Calculated properties

[BLYP] (010)-oriented CoFe5 surface (space group Cmmm, orthorhombic), film 17.9 angstroms in thickness (remark: doubtful: it includes the strain energy of another functional's geometry): surface energy = 2.0 J m⁻²
[DFT (PBEsol)] B6NP5 (space group P31m, trigonal): density ρ = 3.086 g/cm³, nearest-neighbor distance averaged over all atoms = 1.792 Å, lattice parameter a = 5.333 Å, c lattice constant = 5.106 Å, average distance from N to its 4 nearest neighbors = 1.618 Å, average distance from P to its 4 nearest neighbors = 1.961 Å